the lithium scandium telluride LiSc₂Te₄ in R-3m was studied in r2SCAN+rVV10, where its cell volume per atom equals 28 Å³/atom.

Within r2SCAN meta-GGA, the tungsten arsenide W₇As₂ in I4/mmm is found to have a crystallographic density D_x of 15.70 g cm⁻³, a formation energy with respect to competing phases of 107 meV per atom, an atomization energy per atom of 6.76 eV atom⁻¹ and a density of states at the Fermi level of 0.54 per eV per atom.

the rubidium gadolinium scandium oxide Rb₃GdSc₂O₆ in P6₃/mcm was studied in r2SCAN meta-GGA (remark: the magnetic order is undecided), where its largest local moment equals 6.85 Bohr magnetons, its saturation magnetic polarisation J_s equals 0.44 T and its min(E_non-FM) − E_FM equals 0.0 meV per magnetic atom.

Within r2SCAN meta-GGA, a neutral Se vacancy in Cu2HgSnSe2S2 in C2 (Se-rich) is found to have a ΔE_f of 1.5 eV.

Within r2SCAN meta-GGA, MgIn5Nb6O24 in P-1 is found to have a shear modulus G of 66 GPa and an elastic modulus (E) of 175 GPa.

the potassium tantalum molybdenum carbide KTa₇Mo₂C₉ in P4/mmm was studied in r2SCAN meta-GGA, where its cell volume per atom equals 12 Å³/atom.

BeB2C2 in I-42d was studied in r2SCAN meta-GGA, where its net spin moment equals 0.0 μB per atom.

Within r2SCAN+rVV10, the (3 1 0) face of HgCd₂Te₂Se in Cmc2₁ is found to have a specific surface energy of 0.3 J/m2.

Within r2SCAN meta-GGA, the bismuth vanadium oxide Bi₉VO₁₆ in P4/n is found to have a cell volume per atom of 16 Å³/atom.

Within r2SCAN meta-GGA, V6MoTc2 in C2/m is found to have a net spin moment of 0.0 μB per atom.

Within r2SCAN meta-GGA, Mn8Fe3H22 in P-43m is found to have a cell volume per atom of 7 Å³/atom.

Within learned potential, on a structure that it relaxed and DFT didn't, the (110) surface of Ni5Cd2GeB2 in P4/mbm (slab: large) is found to have an E_ads(H) from an ML potential on its own relaxed geometry without DFT relaxation of -0.16 eV, a CO adsorption energy from a machine learning potential (structure relaxed with that potential, not DFT) of -0.94 eV and an E_ads(H) − E_ads(CO) (ML potential energies and geometry, not DFT-relaxed) of 0.78 eV.

Within r2SCAN+U, the (110) surface of CaMnSi2O6 in C2/c is found to have an ionisation energy of 5.9 eV.

the lithium aluminum niobium oxide Li₇AlNb₂O₁₀ in P-1 was studied in r2SCAN meta-GGA, where its net spin moment equals 0.0 μB per atom.

SiH in P-3m1 was studied in r2SCAN+rVV10, where its bulk elastic modulus equals 25 GPa.

Within r2SCAN meta-GGA, intermetallic TaZnGa₂ in I-4m2 is found to have a crystallographic density D_x of 10.36 g cm⁻³, an atomization energy per atom of 3.94 eV atom⁻¹ and a density of states at the Fermi level of 0.261 per eV per atom.

NaCuCdSiSe₄ in I-4 was studied in HSE06 hybrid DFT, where its calculated E_g (direct) equals 2.13 eV and its calculated band gap with SOC equals 2.09 eV.

Within r2SCAN meta-GGA, the iridium indium tin boride Ir₆InSn₂B₃ in Pmma is found to have a formation energy per atom of 0.0 eV atom⁻¹.

Within r2SCAN meta-GGA, the (1 1 0) face of OsSeS in P2₁3 is found to have a specific surface energy of 1.6 J/m2.

The (01-11) face of W(N₃)₆ in P-3 was studied in r2SCAN+rVV10 (remark: perhaps lowered by a distortion), where its specific surface energy equals 0.1 J/m2.

Within r2SCAN meta-GGA, intermetallic Mg₃Ni₂ in P-3m1 is found to have a crystallographic density D_x of 3.78 g cm⁻³, a formation energy with respect to competing phases of 141 meV per atom, an atomization energy per atom of 2.88 eV atom⁻¹ and a density of states at the Fermi level of 0.53 per eV per atom.

Within r2SCAN+U+rVV10, the manganese chromium hafnium oxide MnCrHfO₇ in R-3 is found to have a shear modulus G of 44 GPa and an elastic modulus (E) of 105 GPa.

the lutetium aluminum oxide LuAlO₃ in P6₃/mmc was studied in r2SCAN meta-GGA, where its formation energy per atom equals -3.5 eV atom⁻¹.

the strontium iridium phosphide SrIr₂P₂ in P3₂21 was studied in r2SCAN meta-GGA, where its cell volume per atom equals 19 Å³/atom.

Within r2SCAN+D4, the vanadium molybdenum sulfide V₆MoS₁₄ in P6₃/m is found to have a crystallographic density D_x of 3.78 g cm⁻³ and a density of states at the Fermi level of 0.279 per eV per atom.

Within DFT (PBEsol), the (100) surface of U3Hf5C8 in C2/m is found to have a specific surface energy of 1.7 J/m2.

Within r2SCAN meta-GGA, BaMg₂Si₂O₇ in C2/c is found to have an elongation of the crystal's equilibrium form of 1.1, a flatness of the minimum-surface-energy crystal shape of 1.25, a surface area fraction of the dominant form on the equilibrium crystal shape of 27 %, a mean surface energy of the equilibrium morphology of 1.04 J/m2, an energy of formation for a particle 5 nanometres in size of -3.034 eV atom⁻¹ and a degree of sphericity of the equilibrium crystal habit of 0.92.

Within HSE06 hybrid DFT, the copper indium aluminum telluride Cu₂InAlTe₄ in I-4 is found to have a net spin moment of 0.0 μB per atom.

the potassium protactinium fluoride K₂PaF₇ in C2/c was studied in r2SCAN+rVV10, where its crystallographic density D_x equals 4.95 g cm⁻³ and its atomization energy per atom equals 5.29 eV atom⁻¹.

PbCu₁₆Cd₈Si₈Te₇S₂₄ in Cm was studied in r2SCANh, where its cell volume per atom equals 21 Å³/atom.

the rubidium barium strontium telluride Rb₂Ba₃Sr₈Te₁₂ in R-3m was studied in vdW-DF-cx, where its cell volume per atom equals 39 Å³/atom.

Cr3BO6 in Pnma was studied in r2SCAN meta-GGA, where its shear modulus G equals 123 GPa and its elastic modulus (E) equals 310 GPa.